| Formula | Symmetry | System | Method | Remark | Result |
|---|---|---|---|---|---|
| high-temperature clinoenstatite (magnesium metasilicate) | C2/c | Al_{Si} | DFT-HSE06 | - | transition level above valence band (0/-1) 1.49 eV; transition level below conduction band (0/-1) 5.10 eV |
| CrSb(PO4)2(10-1) surface | P2_1/m | O-terminated, with 2 O beneath | r²SCAN+U | - | outer atoms move out from slab middle (O) -0.15 Å |
| BeSiAsP | Cc | V_{P} | r²SCAN with HSE06 band edges | - | zero phonon line (electron capture at charge +1) 0.87 eV; relaxation energy (electron capture at charge +1) 0.24 eV; mean phonon energy (electron capture at charge +1) 37 meV; lower bound on the Huang Rhys factor (electron capture at charge +1) 6.6; classical barrier to nonradiative capture (electron capture at charge +1) 0.41 eV; emission peak if radiative (electron capture at charge +1) 0.63 eV |
| α-lanthanum sulfide | - | V_{S}, Wyckoff position 4c at (0.37, 0.25, 0.57) | DD-RSH-CAM | further charges may be stable | transition level above valence band (+2/+1) 1.84 eV; transition level below conduction band (+2/+1) 0.08 eV; transition level above valence band (+1/0) 1.90 eV; transition level below conduction band (+1/0) 0.02 eV |
| ordered Hf0.5Zr0.5O2 | Pc | W_{Hf}–Al_{Hf} pair, chemically ordered alloy | DFT-HSE06 | - | transition level above valence band (-1/-2) 4.68 eV; transition level below conduction band (-1/-2) 0.90 eV |
| AlCl2F | Immm | - | DFT-HSE06 | - | calculated layer band gap 6.94 eV |
| ordered InAs0.5P0.5 | I-42d | P_{In} | r²SCAN+rVV10 with HSE06 band edges | - | transition level above valence band (+2/+1) 0.62 eV; transition level below conduction band (+2/+1) 0.28 eV; transition level above valence band (+1/0) 0.78 eV; transition level below conduction band (+1/0) 0.13 eV |
| Sr6Bi3O2 | I4/mmm | Bi and Sr on each other's sites, charge: 0 | r²SCAN+rVV10 | ends as another defect, in which an exchanged atom lies far from the site that it was given | energy to exchange two nearby atoms 3.38 eV |
| ordered Cd0.2Zn0.8Se(1110) surface | I-4m2 | CdZn4Se5-terminated, with CdZn4Se5 beneath, from the bulk band edges | DFT-r2SCAN | - | ionization energy 5.86 eV |
| Ag3NbS4 | P-43m | Ho on Ag's site, in the growth that favours it most | r²SCAN+rVV10 with HSE06 band edges | - | formation energy with Fermi level in mid gap 3.49 eV |
| Ba3ZnON2 | P4/mmm | V_{N} | r²SCAN with HSE06 band edges | further charges may be stable | transition level above valence band (+1/0) 1.29 eV; transition level below conduction band (+1/0) 0.00 eV |
| Au2P3(111) surface | C2/m | P-terminated, with P and Au beneath | DFT-r2SCAN | - | work function 5.38 eV |